Ru2Ni2SnGeSi2 (Pm, monoclinic) was studied in DFT-PBE (remark: doubtful: the cell and its end members may not have kept one structure), where its energy of mixing ΔE_mix (reference states: RuNiGeSi and RuNiSnSi, both in space group Pm) equals 51.84 meV atom⁻¹.